Formula	Symmetry	Case	Functional	Work function [eV]
La5Sb4Br	Immm	(0 1 0) facet	r2SCAN+rVV10	3.07